DFT-HSE06 gives the trigonal MoTaSi2C4 (11-20) surface in P3m1, #156 (4.7 Å slab) a density of states within about 0.2 eV of the Fermi level of 0.193 states/eV per atom.
HSE12 predicts that the rhombohedral Bi2SnHg (11-20) surface in R-3m, #166 (6.6 Å slab) (remark: doubtful) has a density of states within about 0.2 eV of the Fermi level of 0.313 states/eV per atom.
rMS-RPBEl gives the hexagonal AgSc6Te2 (10-10) surface in P-62m, #189 (20.2 Å slab) a density of states within about 0.2 eV of the Fermi level of 1.165 states/eV per atom.
r²SCAN+SOC gives the orthorhombic Sc5SbSe4 (100) surface in Immm, #71 (11.0 Å slab) a density of states within about 0.2 eV of the Fermi level of 0.602 states/eV per atom.